DFT (r2SCAN) run on amorphous InGaZnO4 of low density (5.53 g/cm³), O atom (bonded to 3 Ga; 2.66 Å from the defect) at an O vacancy holding one H (charge +1; as H on metal; the missing O was bonded to 1 Ga and 3 Zn; nearest metals Ga at 1.9 Å, Zn at 2.1 Å, Zn at 2.7 Å, Zn at 3.3 Å and Zn at 3.4 Å) (remark: such values missed their lab check; a learned potential made the glass) finished: NQCC C_Q for ¹⁷O = 4.86 MHz, electric field gradient asymmetry parameter = 0.73
ωB97M-V//ωB97X-D3(BJ) run on gas-phase ion-pair formation e⁻ + HNEt2 → NEt2⁺ (rearranged) + H⁻ + e⁻, parent molecule: diethylamine (remark: not checked against measurements) finished: 0 K thermochemical limit for the reaction = 8.26 eV
PBE0-D3(BJ)//ωB97X-D3(BJ) run on gas-phase dissociation Zn(NHMe) → Zn + NHMe (remark: not checked against measurements) finished: bond dissociation energy at 0 K = 0.65 eV
PBE0-D3(BJ)//ωB97X-D3(BJ) run on gaseous C2H2, name: acetylene finished: vertical IE = 11.29 eV, adiabatic ionization potential = 11.15 eV
r2SCAN-D4/SMD//B3LYP-D4 with 12 explicit outer waters run on aqueous half-reaction [CrO2F3(OH)]²⁻ + 3 H⁺ + 3 e⁻ ⇌ [CrF3(OH)2(H2O)]²⁻ (remark: the method's mean absolute error on like measurements is 0.30 V) finished: standard-state reduction potential referenced to SHE = 1.27 V
optB88-vdW on rev-vdW-DF2 geometries run on adsorbate-free AlN(10-10), ordered monolayer of the thiol C12H26S (R-SH → RS* + H*, R = dodecyl, H* on a surface anion), 3.24 molecules per nm², 1 per cell (remark: not checked against measurements) finished: reaction energy per molecule relative to the uncoated surface and gas-phase molecules (negative = favorable) = -4.36 eV
HSE06 on r2SCAN geometries run on a-InGaO (In:Ga = 3:1), O atom (bonded to 3 In and 1 Ga; 2.81 Å from the defect) at an O vacancy holding one H (charge +1; as H on metal; the missing O was bonded to 3 In and 1 Ga; nearest metals Ga at 1.8 Å, In at 2.3 Å, In at 2.4 Å, In at 2.8 Å and In at 3.7 Å) (remark: such values missed their lab check; a learned potential made the glass) finished: NQCC C_Q for ¹⁷O = 2.74 MHz
ωB97M-V//ωB97X-D3(BJ) run on gaseous N2, name: nitrogen finished: ΔE for cation relaxation from the neutral equilibrium structure = -0.01 eV
r2SCAN+SOC run on epsilon-NTi2 (remark: not checked against measurements) finished: ballistic-limit conductance per cross-sectional area, current crossing the (001) plane = 0.817 ×10¹⁵ S/m², ballistic-limit conductance per cross-sectional area, current crossing the (100) plane = 0.427 ×10¹⁵ S/m², ballistic-limit conductance per cross-sectional area, current crossing the (110) plane = 0.423 ×10¹⁵ S/m², ballistic-limit conductance per cross-sectional area, current crossing the (101) plane = 0.738 ×10¹⁵ S/m², ballistic-limit conductance per cross-sectional area, current crossing the (111) plane = 0.690 ×10¹⁵ S/m², direction-averaged specific Sharvin conductance = 0.581 ×10¹⁵ S/m²
HISS run on interstitial N2 molecule in a-InGaZnO of composition In:Ga:Zn = 10:1:1, at a site beside a void where it rests at charge 0 as an N2 molecule, with N bonded to In at 2.64 Å, and N bonded to In at 2.47 Å, Fermi level at the conduction band minimum, against N2 gas (remark: a learned potential made the glass; not checked against measurements; without dispersion; one site in one model; includes a lasting rearrangement of the glass) finished: E^f (q = 0) = 1.67 eV
rev-vdW-DF2 run on the reaction Ti(NH2)Cl4* → Ti(HCl)(NH)Cl3* on N/Ti-terminated TiN(100) (remark: this method puts whole depositions too far uphill) finished: reaction energy at infinite separation of the adsorbed species = 1.28 eV
DFT (r2SCAN) run on β-N4Si3, N vacancy defect adjacent to C on the N site, charge +2, C1 but nearly Cs symmetry, local vibrational mode: the only one, mainly a stretch of Si-C (remark: the structure may be metastable in r2SCAN) finished: harmonic vibrational frequency = 1211 cm^-1, harmonic frequency with ¹³C substituted for ¹²C at the defect C atom = 1178 cm^-1, harmonic vibrational frequency with silicon-30 substituted for silicon-28 at a site 1.68 Å from the defect's carbon atom = 1203 cm^-1
r2SCAN-D4//ωB97X-D3(BJ) run on gas-phase ion-pair formation e⁻ + Mo(MeCp) → Mo⁺ + MeCp⁻ + e⁻ (remark: not checked against measurements) finished: 0 K thermochemical limit for the reaction = 7.95 eV
PBEsol on rescaled r2SCAN geometries run on TiSi2 [Fddd], free-standing 0.75 nm diameter [100] nanowire, with a the shortest axis and c the longest, 15 atoms per repeat, as Ti5Si10, 300 K, current along the wire (remark: not checked against measurements; partly reconstructed from the ideal cut) finished: ballistic conductance at E − EF = -0.2 eV = 2.31 G₀, ballistic conductance at E − EF = -0.1 eV = 2.56 G₀, ballistic conductance at E − EF = +0.1 eV = 1.30 G₀, ballistic conductance at E − EF = +0.2 eV = 1.47 G₀
detailed balance with unit sticking on r2SCAN+rVV10//rev-vdW-DF2 run on RhCl(PF3)2 on Rh(111) (remark: the same calculation in rev-vdW-DF2 missed its lab check on binding energies; the slab's lower magnetic state isn't used) finished: common logarithm of the desorption rate coefficient k_des in s⁻¹ at 200 °C = -22.2, common logarithm of the desorption rate coefficient k_des in s⁻¹ at 300 °C = -15.1, common logarithm of the desorption rate coefficient k_des in s⁻¹ at 400 °C = -10.2
DFT (r2SCAN) run on InP (F-43m) with Si on 3.12% of the P sites (6.1×10²⁰ cm⁻³), periodic array of neutral dopants, at the undoped r2SCAN+rVV10 lattice, no spin-orbit coupling (remark: not checked against measurements) finished: penetration of the Fermi level into the valence band = 0.155 eV, distance of the Fermi level below the bottom of the conduction band = 1.173 eV
RPBE ΔSCF on r2SCAN+rVV10 geometries run on bare Mo(110), Cl atom (bonded to 3 Mo of the surface) of reacted AlMe2Cl (split into C2H6Al (on Mo) and Cl (on Mo)), coverage 0.89 per nm² (remark: its lab check passed, but had no case like this; other products may be lower) finished: chlorine 2p3/2 electron binding energy below the Fermi level after calibration against a single experimental peak = 199.46 eV
harmonic transition-state theory on r2SCAN+rVV10//rev-vdW-DF2 run on CH3NH* → CH2NH* + H* on the Mo/N-terminated β-Mo2N(001) surface (remark: the same calculation in rev-vdW-DF2 missed its lab check on barriers) finished: 200 °C forward rate constant, log10(k/s⁻¹) = 6.1, 300 °C forward rate constant, log10(k/s⁻¹) = 7.1, 400 °C forward rate constant, log10(k/s⁻¹) = 7.9, log10 of the reverse reaction rate per site in s⁻¹ at unit coverages and 300 °C = 2.5
DFT (PBEsol) run on interstitial F at the coincidence interface of Si-terminated CoSi2(111) with Ta-terminated WC-type TaN(0001), one solute atom per 0.86 nm², matched at 7:12 surface cells, rotated by 10.9°, TaN strained by -2.2% and -2.2% (remark: the same calculation in r2SCAN missed its lab check; an idealized interface, with no sites tried inside the TaN; the conductor would break within itself first) finished: solute-induced change in the work of separation per solute atom in the Rice-Wang model, solute on the CoSi2 side after fracture (negative = embrittling) = -2.17 eV
r2SCAN+rVV10 run on Si(100)(2×1) with two Cl atoms per dimer (one on each Si), etch step (*O)(*Si)(*SiCl)SiCl + Cl2(g) → (*O)(*Si)SiCl2 + *SiCl2 (Cl2 breaking the Si-Si dimer bond; O inserted in one of its back bonds), 1.18 nm² cell (remark: the molecule's second half may instead land elsewhere or escape) finished: change in surface-normal dipole per cell with products adsorbed vs. the pre-reaction surface (outward positive) = 0.03 e Å
scalar-relativistic r2SCAN run on neutral B atom interacting with a neutral Se atom in vacuum, lowest electronic state found, spin-unrestricted finished: excess of α over β electrons at an interatomic distance of 0.8 Å = 1, excess of α over β electrons at an interatomic distance of 0.9 Å = 1, excess of α over β electrons at an interatomic distance of 1 Å = 1, excess of α over β electrons at an interatomic distance of 1.1 Å = 1, excess of α over β electrons at an interatomic distance of 1.2 Å = 1, excess of α over β electrons at an interatomic distance of 1.3 Å = 1
HSE06-D3(BJ)//r2SCAN+rVV10 run on amorphous HfO2 with 6.7 OH per 100 Å² of surface, reaction O-H* + RuCpEt(CO)2 → O-RuEt(CO)2* + CpH (RuCpEt(CO)2 = dicarbonyl(cyclopentadienyl)(ethyl)ruthenium), 1.19 nm² cell (remark: not checked against measurements; one patch of a glass that a learned potential made) finished: reaction energy to the adsorbed products, relative to the separated reactants = -0.34 eV, net reaction energy with reactants and products at infinite separation = 0.38 eV, overall energy change from isolated reactants to isolated products (with annealing of the surface) = 0.12 eV, byproduct desorption energy, E_des = 0.72 eV
scalar-relativistic r2SCAN run on neutral F atom interacting with a neutral K atom in vacuum, lowest electronic state found, spin-unrestricted finished: excess of α over β electrons at an interatomic distance of 1 Å = 0.00, excess of α over β electrons at an interatomic distance of 1.1 Å = 0.00, excess of α over β electrons at an interatomic distance of 1.2 Å = 0.00, excess of α over β electrons at an interatomic distance of 1.3 Å = 0.00, excess of α over β electrons at an interatomic distance of 1.4 Å = 0.00, excess of α over β electrons at an interatomic distance of 1.5 Å = 0.00
CCSD(T)//ωB97X-D3(BJ) run on gas-phase dissociative electron attachment e⁻ + Ta(OMe)2 → Ta(OMe)⁻ + OCH3 (remark: not checked against measurements; a ground state's spin is unsure) finished: 0 K thermochemical limit for the reaction = 5.15 eV